Simulation summary

[PBE0-D3(BJ)//ωB97X-D3(BJ)] gaseous AsF5, name: arsenic pentafluoride (remark: the double hybrid and the other functionals disagree): ionization energy without geometry relaxation = 14.85 eV
[HISS] a Si dangling bond (backed by three C) near the interface of SiO2 on 4H-SiC(11-20), 0.8 Å into the 4H-SiC from interface 2, total charge +1, reaction: Si-H → bare Si + H in a nearby bond (remark: one path at one site in one model; the same calculation in HSE06 missed its lab check): barrier height for the reverse reaction = 0.36 eV
[ωB97M-V//PBE0-D3(BJ)] the gas-phase reaction RuBr3 + NH3 → RuBr2(NH2) + HBr (remark: not checked against measurements; the products need a change of spin; the barrier from the reactants' complex may be much higher): ΔH‡ (298 K), one step, relative to separated reactants = 49.6 kJ mol⁻¹, Δ‡G (one step, 298 K, 1 bar, from separated reactants) = 90 kJ mol⁻¹, Δ‡G (one step, 500 K, 1 bar, from separated reactants) = 118 kJ mol⁻¹, Δ‡G (one step, 700 K, 1 bar, from separated reactants) = 145 kJ mol⁻¹
[scalar-relativistic PBE0] free pair of neutral germanium and hafnium atoms, head-on impact, CM-frame energies, lowest electronic state obtained (remark: not checked against measurements): apsis of the collision at 300 eV = 0.885 Å, apsis of the collision at 1000 eV = 0.661 Å, apsis of the collision at 3000 eV = 0.4853 Å
[r²SCAN+rVV10//rev-vdW-DF2] CH3CHNCH3/Cu(111) (remark: the same calculation in rev-vdW-DF2 missed its lab check): adsorption energy (negative values indicate binding) = -0.95 eV, formation energy referenced to gas-phase CH4, NH3 and H2 = 2.95 eV
[transition-state theory on HSE06-D3(BJ)//r²SCAN+rVV10] (001)-(2×1) surface of Si0.5Ge0.5, hydrogen-terminated away from the reaction site, reaction Ge2H6(g) → GeH3* + GeH3* (dissociative adsorption) at the two atoms of one dimer (bare Si and bare Si), cell cross-section 2.46 nm² parallel to the surface (remark: r2SCAN+rVV10 missed its lab check on barriers; a lower path may exist; one random arrangement of the alloy): log10 of the rate coefficient in s⁻¹ for crossing the barrier out of the adsorbed state at 800 °C = 9.6, log10 of the rate coefficient in s⁻¹ for crossing the barrier out of the adsorbed state at 1000 °C = 10.0
[LAK on r²SCAN geometries] amorphous phase of In-Ga-Zn-O with 2:1:2 cation stoichiometry, O atom (bonded to 1 In, 1 Ga and 1 Zn; to 2 In, 1 Ga and 1 Zn without the defect; 2.32 Å from the defect) at an O vacancy (charge 0; the missing O was bonded to 1 In and 2 Ga; nearest metals Ga at 1.2 Å, In at 1.9 Å, Ga at 2.1 Å, Ga at 3.3 Å and Zn at 3.4 Å) (remark: such values missed their lab check; a learned potential made the glass; it may ionize in a larger cell; the sign means little, as η is near 1): oxygen-17 quadrupolar coupling C_Q = -4.16 MHz
[harmonic transition-state theory on r²SCAN+rVV10//rev-vdW-DF2] acetylacetonate release Rh(C2H4)2(acac)* → Rh(C2H4)2* + acac* on rhodium (211), acac: acetylacetonate (remark: the same calculation in rev-vdW-DF2 missed its lab check on barriers; the slab's lower magnetic state isn't used): log10(k1/s⁻¹), forward step, T = 200 °C = 8.9, log10(k1/s⁻¹), forward step, T = 300 °C = 9.9, log10(k1/s⁻¹), forward step, T = 400 °C = 10.6, log10 of the reactive sticking probability at 300 °C = 0.0